Simulation summary

HSE06 predicts that a Rb atom occupying a Ba lattice site (Rb_Ba) in BaPtPdAl₂ [Cmme] (sublattice concentration 1/6) has a density of states within about 0.4 eV of the Fermi energy of 0.463 states/eV per atom.
mBEEF gives neutral N in an interstitial position (Nᵢ) in Ca₂PtNi₃ [R3̄m] (calculated in a cell of 24 atoms) a density of states within about 0.4 eV of the Fermi energy of 0.616 states/eV per atom.
PBEsol gives a neutral missing F atom (v_F) (4-fold site) in Cs₂KCdF₆ [C2/m] (calculated in a cell of 30 atoms) a density of states within about 0.4 eV of the Fermi energy of 0.533 states/eV per atom.
optPBE-vdW gives a neutral Al vacancy (site 3 of 3) in Rh4PtAl5 [P4/mmm] (40-atom cell) a density of states within about 0.4 eV of the Fermi energy of 0.298 states/eV per atom.
LDA predicts that a Bi atom occupying a Po lattice site (Bi_Po) in La₄PoTe₃ [Pm3̄m] (sublattice concentration 1/4) has a density of states within about 0.4 eV of the Fermi energy of 0.569 states/eV per atom.
rev-vdW-DF2 gives a Ga atom occupying an Al lattice site (Ga_Al) (next to 6 Al, 2 Nb, 2 Ti and 2 W) in TiNbWAl₅ [P4/mmm] (sublattice concentration 1/20) a density of states within about 0.4 eV of the Fermi energy of 0.569 states/eV per atom.
HSE06 predicts that Sn substituting for Ge in SrPdCuGe2 [I-4m2] (1 in 10) has a density of states within about 0.4 eV of the Fermi energy of 0.360 states/eV per atom.
HSE06 predicts that an In atom occupying a Zn lattice site (In_Zn) in YZnGe [P6₃/mmc] (dopant: In, 25%) has a density of states within about 0.4 eV of the Fermi energy of 0.266 states/eV per atom.
rVV10 predicts that a Re atom occupying a Pt lattice site (Re_Pt) in 1T-platinum diselenide (sublattice concentration 1/9) has a density of states within about 0.4 eV of the Fermi energy of 0.363 states/eV per atom, a near-EF spin polarization of -17.31 %, a total magnetization of the cell of 2.468 μB and a largest local spin magnetic moment μ_spin of 1.533 μB.
r²SCAN+SOC predicts that a Ti atom occupying a Mo lattice site (Ti_Mo) in molybdenum diphosphide (MoP₂) [Cmc2₁] (sublattice concentration 1/12) has a density of states within about 0.4 eV of the Fermi energy of 0.210 states/eV per atom.
HISS gives a Re atom occupying an Y lattice site (Re_Y) in yttrium disilicide (YSi₂) [P6/mmm] (dopant: Re, 12.5%) a density of states within about 0.4 eV of the Fermi energy of 0.304 states/eV per atom.
r2SCAN gives neutral Pd on the Au site (Pd_Au) in Ba₂PdAu₆Si [R3̄m] (calculated in a cell of 30 atoms) a density of states within about 0.4 eV of the Fermi energy of 0.350 states/eV per atom.
r2SCAN gives a Fe atom occupying a Cr lattice site (Fe_Cr) in CrWN₂ [Cm] (sublattice concentration 1/8) a density of states within about 0.4 eV of the Fermi energy of 0.357 states/eV per atom, a near-EF spin polarization of 9.12 %, a total magnetization of the cell of 0.372 μB and a largest local spin magnetic moment μ_spin of 2.958 μB.
GFN1-xTB (tight binding) predicts that a neutral Ti vacancy (site 1 of 3) in Ti2Se3 [P-31c] (40-atom cell) (remark: doubtful: it relaxed to a cell whose proportions differ from the given one's by over 8%) has a density of states within about 0.4 eV of the Fermi energy of 2.506 states/eV per atom.
SG4 gives Ni₂ZnAl₂ [P4/mbm] a density of states within about 0.4 eV of the Fermi energy of 0.256 states/eV per atom.
r2SCAN gives Ni₃PdAu₂Zn₂ [Fmmm] a density of states within about 0.4 eV of the Fermi energy of 0.715 states/eV per atom, a near-EF spin polarization of -58.20 %, a polycrystalline shear modulus in the Voigt-Reuss-Hill approximation of 60.43 GPa, a VRH Young's modulus of 162.3 GPa, a largest local spin magnetic moment μ_spin of 0.483 μB and an isotropic Poisson ratio (VRH) of 0.343.
rVV10 predicts that a Nb atom occupying a Pt lattice site (Nb_Pt) (site 1 of 2) in SnPt₃Se₈ [P3̄m1] (sublattice concentration 1/9) has a density of states within about 0.4 eV of the Fermi energy of 0.272 states/eV per atom.
HSE06 gives Zr substituting for Ti in TiNbCo4Al2 [P-4m2] (1 in 4) a density of states within about 0.4 eV of the Fermi energy of 0.549 states/eV per atom.
HSE06 gives a neutral Mg self-interstitial (Mgᵢ) in Mg₂VIn₃S₈ [R3̄m] (calculated in a cell of 28 atoms) a density of states within about 0.4 eV of the Fermi energy of 0.027 states/eV per atom, a near-EF spin polarization of 95.57 %, a total magnetization of the cell of 6 μB and a largest local spin magnetic moment μ_spin of 2.526 μB.
r2SCAN predicts that BaMgAu₂Ga [I4̄m2] has a density of states within about 0.4 eV of the Fermi energy of 0.506 states/eV per atom.
PBEsol+SOC predicts that a Re atom occupying an Al lattice site (Re_Al) in A15 V₃Al (dopant: Re, 25%) has a density of states within about 0.4 eV of the Fermi energy of 1.180 states/eV per atom.
r²SCAN+SOC predicts that a neutral missing Sn atom (v_Sn) in ZrPdSn [P6₃/mmc] (calculated in a cell of 36 atoms) has a density of states within about 0.4 eV of the Fermi energy of 0.489 states/eV per atom.
r2SCAN predicts that PdPtSb₂ [P3̄m1] has a density of states within about 0.4 eV of the Fermi energy of 0.477 states/eV per atom.
rSCAN predicts that In₃Se₂S₂ [Imma] has a density of states within about 0.4 eV of the Fermi energy of 0.302 states/eV per atom.
PBEsol predicts that a Sb atom occupying a Sn lattice site (Sb_Sn) (site 1 of 2) in Pd₁₂AgSn₃ [P4/mmm] (sublattice concentration 1/6) has a density of states within about 0.4 eV of the Fermi energy of 0.684 states/eV per atom.
r2SCAN predicts that A15 Nb₃Rh has a density of states within about 0.4 eV of the Fermi energy of 0.818 states/eV per atom.
rev-vdW-DF2 predicts that a Se atom occupying a Mo lattice site (Se_Mo) in cubic perovskite BaMoO₃ [Pm3̄m] (sublattice concentration 1/8) has a density of states within about 0.4 eV of the Fermi energy of 0.386 states/eV per atom.
PBEsol predicts that Ti₇PtC₅ [R3̄m] (pair arrangement: intermediate) has a density of states within about 0.4 eV of the Fermi energy of 0.521 states/eV per atom and a pair interaction energy E_int (negative values indicate attraction) of -0.266 eV.
r2SCAN predicts that neutral H in an interstitial position (Hᵢ) in In₂AlN₂As [P3m1] (calculated in a cell of 24 atoms) has a density of states within about 0.4 eV of the Fermi energy of 0.084 states/eV per atom.
HSE06 gives ScNbPd₁₄ [P4/mmm] a density of states within about 0.4 eV of the Fermi energy of 0.585 states/eV per atom.
N12 gives a neutral Nb self-interstitial (Nbᵢ) in AlNbCN [P3m1] (calculated in a cell of 36 atoms) a density of states within about 0.4 eV of the Fermi energy of 0.269 states/eV per atom.
r2SCAN gives a neutral missing Ga atom (v_Ga) (3-fold site) in La₂Cu₃Ga₆ [P31m] (calculated in a cell of 33 atoms) a density of states within about 0.4 eV of the Fermi energy of 0.486 states/eV per atom.